Calculated properties

Zr8C4N3 (space group C2/m), (20-1) surface by BEEF-vdW, on RPBE's structures => adsorption energy of H by BEEF-vdW -0.76 eV
(10-10)-oriented MAX-phase Mn₂GaC surface by BEEF-vdW, on RPBE's structures => adsorption energy of H by BEEF-vdW 0.03 eV
(0 0 1)-oriented Nb₂Se surface (space group #12) by BEEF-vdW, on RPBE's structures => adsorption energy of H by BEEF-vdW -0.08 eV
(2 1 2)-oriented Mo₂RuB₂ surface (space group #128), slab: large by BEEF-vdW, on RPBE's structures => adsorption energy of H by BEEF-vdW -0.71 eV
AuInTe2 (space group I-42m), (001) surface by BEEF-vdW, on RPBE's structures (remark: relaxed again to a c axis 10% longer than its try's) => adsorption energy of H by BEEF-vdW 1.39 eV
pararammelsbergite (NiAs₂), (0 0 1) face by BEEF-vdW, on RPBE's structures => adsorption energy of H by BEEF-vdW 0.26 eV, adsorption energy of S by BEEF-vdW 0.11 eV, adsorption energy of H less that of S by BEEF-vdW 0.14 eV
(1 1 0)-oriented HfTi₂Ge surface (space group #86), slab: large by BEEF-vdW, on RPBE's structures => adsorption energy of H by BEEF-vdW -0.90 eV
(1 3 1)-oriented YNiGe₂ surface (space group #63) by BEEF-vdW, on RPBE's structures => adsorption energy of H by BEEF-vdW -0.03 eV, adsorption energy of S by BEEF-vdW -1.75 eV, adsorption energy of H less that of S by BEEF-vdW 1.72 eV
BaPt4Ge12 (space group Im-3), (310) surface by BEEF-vdW, on RPBE's structures => adsorption energy of H by BEEF-vdW -0.12 eV, adsorption energy of CO by BEEF-vdW -1.00 eV, adsorption energy of H less that of CO by BEEF-vdW 0.87 eV
(1 3 0)-oriented ZrIrCu surface (space group #63) by BEEF-vdW, on RPBE's structures => adsorption energy of H by BEEF-vdW -0.46 eV
(1 1 2)-oriented VZnAl₂ surface (space group #139), slab: large by BEEF-vdW, on RPBE's structures => adsorption energy of H by BEEF-vdW -0.33 eV, adsorption energy of OH by BEEF-vdW -1.12 eV, adsorption energy of H less that of OH by BEEF-vdW 0.79 eV
(1 1 0)-oriented MoPt2-type WPt₂ surface by BEEF-vdW, on RPBE's structures => adsorption energy of H by BEEF-vdW -0.26 eV
Pd20Te7 (space group R-3), (01-12) surface by BEEF-vdW, on RPBE's structures => adsorption energy of H by BEEF-vdW -0.32 eV, adsorption energy of S by BEEF-vdW -1.27 eV, adsorption energy of H less that of S by BEEF-vdW 0.96 eV
(1 1 0)-oriented Nb₅Se₄ surface (space group #87) by BEEF-vdW, on RPBE's structures => adsorption energy of H by BEEF-vdW 0.24 eV, adsorption energy of N by BEEF-vdW 0.16 eV, adsorption energy of H less that of N by BEEF-vdW 0.08 eV
CaZr2Ir2 (space group I4/mmm), (001) surface, slab: large by BEEF-vdW, on RPBE's structures => adsorption energy of H by BEEF-vdW -0.72 eV
(11-22)-oriented Zr₅Pb₃As surface (space group #193) by BEEF-vdW, on RPBE's structures => adsorption energy of H by BEEF-vdW -0.96 eV
(1 0 0)-oriented TiW₇ surface (space group #123) by BEEF-vdW, on RPBE's structures => adsorption energy of H by BEEF-vdW -0.81 eV
(0 0 1)-oriented Co₅Al₆ surface (space group #71) by BEEF-vdW, on RPBE's structures => adsorption energy of H by BEEF-vdW -0.40 eV, adsorption energy of S by BEEF-vdW -1.78 eV, adsorption energy of H less that of S by BEEF-vdW 1.38 eV
HfTi5N5 (space group C2/m), (010) surface by BEEF-vdW, on RPBE's structures => adsorption energy of H by BEEF-vdW -0.57 eV
(1 1 1)-oriented L12 Fe₃Ge surface by BEEF-vdW, on RPBE's structures => adsorption energy of H by BEEF-vdW -0.62 eV, adsorption energy of O by BEEF-vdW -0.37 eV, adsorption energy of H less that of O by BEEF-vdW -0.25 eV
(3 1 2)-oriented Fe₅Ni₇ surface (space group #12) by BEEF-vdW, on RPBE's structures => adsorption energy of H by BEEF-vdW -0.16 eV, adsorption energy of S by BEEF-vdW -1.65 eV, adsorption energy of H less that of S by BEEF-vdW 1.48 eV
(10-11)-oriented Zr₂Mn₃Ni surface (space group #166) by BEEF-vdW, on RPBE's structures => adsorption energy of H by BEEF-vdW -0.65 eV, adsorption energy of CH3 by BEEF-vdW 0.25 eV, adsorption energy of H less that of CH3 by BEEF-vdW -0.90 eV
La2NiP (space group P21/m), (100) surface, slab: large by BEEF-vdW, on RPBE's structures => adsorption energy of H by BEEF-vdW -0.88 eV, adsorption energy of S by BEEF-vdW -3.88 eV, adsorption energy of H less that of S by BEEF-vdW 3.00 eV
(0 0 1)-oriented Ta₅GaB₂ surface (space group #140) by BEEF-vdW, on RPBE's structures => adsorption energy of H by BEEF-vdW -1.07 eV